CoSi2 in No. 225, unsupported (111) film with a thickness of 2.45 nm, made, 24-atomic-layer slab, Si-terminated on both sides, unrelaxed spacing of 0.77 Å to the subsurface Co layer
functional: r2SCAN
remark: this method missed its lab check on elements' work functions
electron work function: 5.24 eV

layer of Br adatoms on C54-TiSi2(131) with Si/Ti termination (lattice constants a < b < c), slab area 1.11 × 10⁻¹⁴ cm² per cell
functional: rev-vdW-DF2
work function at a coverage of 0.9 per nm²: 4.90 eV
adsorbate Bader charge, averaged over the adlayer, at 0.9 adsorbates/nm²: -0.55 e
work function at a coverage of 1.8 per nm²: 5.29 eV
adsorbate Bader charge, averaged over the adlayer, at 1.8 adsorbates/nm²: -0.52 e
work function at a coverage of 2.7 per nm²: 5.59 eV
adsorbate Bader charge, averaged over the adlayer, at 2.7 adsorbates/nm²: -0.50 e

Ir(111) surface carrying 7.9 adsorbed bromine atoms per nm², with no termination before adsorption, periodic surface cell, 0.76 nm² in area
functional: r²SCAN+rVV10
remark: this method missed its lab check on level shifts
φ: 5.47 eV
change in surface work function compared with the surface before modification: -0.17 eV

MoP in No. 187, unsupported (10-10) film with a thickness of 1.12 nm, made, asymmetric slab of 8 atomic layers, P-terminated top surface
functional: r2SCAN
remark: this method missed its lab check on elements' work functions
work function Φ averaged over both faces: 4.77 eV

pseudomorphic Re on Cu(111), 1 monolayer
functional: r²SCAN+rVV10
E_vac − EF: 5.78 eV
shortest bond from the contact layer to a substrate Cu atom: 2.66 Å
Bader charge q per atom, first atomic layer: -0.02 e
magnitude of the Hirshfeld spin moment per top-layer atom: 0.00 Bohr magnetons
top-layer d-band center, εd − EF: -1.17 eV

an adlayer of NH on N/Ti-terminated TiN(100), 1.07 nm² cell
functional: rev-vdW-DF2
remark: the surface itself rearranges
work function at a coverage of 8.4 per nm²: 4.21 eV
adsorbate Bader charge, averaged over the adlayer, at 8.4 adsorbates/nm²: -0.69 e
work function at a coverage of 9.3 per nm²: 4.42 eV
adsorbate Bader charge, averaged over the adlayer, at 9.3 adsorbates/nm²: -0.69 e

pseudomorphic Cu on Ir(110), 2 monolayers
functional: r²SCAN+rVV10
E_vac − EF: 4.11 eV
shortest bond from the contact layer to a substrate Ir atom: 2.66 Å
Bader charge q per atom, first atomic layer: 0.16 e
magnitude of the Hirshfeld spin moment per top-layer atom: 0.00 Bohr magnetons
top-layer d-band center, εd − EF: -2.33 eV

V(100) substrate with a pseudomorphic Ru coating, 3-ML overlayer
functional: r²SCAN+rVV10
remark: the slab's magnetism may be an artefact
E_vac − EF: 4.59 eV
shortest bond from the contact layer to a substrate V atom: 2.50 Å
Bader charge q per atom, first atomic layer: -0.78 e
magnitude of the Hirshfeld spin moment per top-layer atom: 1.12 Bohr magnetons
top-layer d-band center, εd − EF: -1.45 eV

AlCl(ads) on IrAl(110), mixed Al–Ir termination, slab area 1.02 × 10⁻¹⁴ cm² per cell
functional: rev-vdW-DF2
remark: the surface itself rearranges
work function at a coverage of 9.8 per nm²: 4.65 eV
adsorbate Bader charge, averaged over the adlayer, at 9.8 adsorbates/nm²: 1.00 e

NiSi in Pnma, free-standing 0.67 nm thick (010) film, 4 atomic layers
functional: r2SCAN
remark: this method missed its lab check on elements' work functions
electron work function: 4.83 eV

NiSi2 in No. 225, unsupported (111) film with a thickness of 0.62 nm, made, 6 atomic planes, both surfaces ending in Si 0.78 Å above the adjacent Ni plane as cut, ordered F overlayer adsorbed on the upper surface at a coverage of 8 atoms nm⁻²
functional: PBEsol on rescaled r²SCAN geometries
remark: this method missed its lab check on elements' work functions
work function Φ averaged over both faces: 5.99 eV

Si-terminated MnP-type RhSi(011) with an adlayer of CHC (axes b < a < c), slab area 1.58 × 10⁻¹⁴ cm² per cell
functional: rev-vdW-DF2
remark: the surface itself rearranges; lies above a mixture of thinner and denser layers in rev-vdW-DF2
work function at a coverage of 5.1 per nm²: 4.28 eV
adsorbate Bader charge, averaged over the adlayer, at 5.1 adsorbates/nm²: -1.11 e
work function at a coverage of 7.6 per nm²: 3.98 eV
adsorbate Bader charge, averaged over the adlayer, at 7.6 adsorbates/nm²: -0.79 e

COD overlayer on Pt(111), 1.69 nm² cell, cod: 1,5-cyclooctadiene
functional: rev-vdW-DF2
remark: lies above a mixture of thinner and denser layers in rev-vdW-DF2
work function at a coverage of 2.4 per nm²: 4.41 eV
adsorbate Bader charge, averaged over the adlayer, at 2.4 adsorbates/nm²: 0.02 e

Re(0001) substrate with a pseudomorphic Os coating, 2-ML overlayer
functional: r²SCAN+rVV10
E_vac − EF: 5.37 eV
shortest bond from the contact layer to a substrate Re atom: 2.69 Å
Bader charge q per atom, first atomic layer: -0.04 e
magnitude of the Hirshfeld spin moment per top-layer atom: 0.00 Bohr magnetons
top-layer d-band center, εd − EF: -1.64 eV

NZr in No. 225, unsupported (100) film with a thickness of 1.37 nm, made, number of atomic layers N = 6
functional: r2SCAN
remark: this method missed its lab check on elements' work functions
electron work function: 2.10 eV

one Na adatom on Stone-Wales-defective free-standing graphene, adsorption geometry, 72-atom sheet under periodic boundary conditions
functional: r²SCAN+rVV10
adatom-side work function: 3.12 eV